First-principles data

- CdSe in P63mc, Sb on Se's site at the I2 stacking fault on (0001), charge -1, relative to its site in the bulk on the polar fault's lower-energy side: PBEsol on rescaled r2SCAN geometries (VASP) (remark: not checked against measurements; uncertain by about 0.01 eV from the potential step across the fault) E_site (cubic stacking, 0.4 Å from the fault midplane toward the anion face) 0.007 eV, E_seg (cubic stacking, 3.1 Å from the fault midplane toward the cation face) -0.006 eV
- Au in Fm-3m, Hf on Au's site at the coherent twin boundary on (111), relative to its site in the bulk: RPBE on rescaled r2SCAN geometries (VASP) (remark: not checked against measurements) E_seg (hexagonal stacking, 0.0 Å from the fault midplane) 0.032 eV, relative energy of the site with local cubic stacking at a distance of 2.4 Å from the middle of the fault -0.008 eV